First-principles data

FeS6F2 (space group P-1), spins alternating (010) planes by MS0 => net spin moment 0.0 μB/atom
orthorhombic calcium vanadium oxide Ca2VO4 (space group Pbam), magnetic ordering: ferromagnetic by rMS-RPBEl (remark: doubtful) => conduction-band effective mass 3.23 m_0
Fe3CoMn2 (space group C2/m), +1.6% biaxial strain in the (001) plane by DFT (r2SCAN) => net spin moment 2.6 μB/atom
trigonal Nb2Ti4Ta3 intermetallic (space group P-3m1) by SevenNet-l3i5 (machine-learned potential) (remark: without LO-TO splitting) => maximum zone-center phonon frequency (no LO-TO splitting) 178 cm⁻¹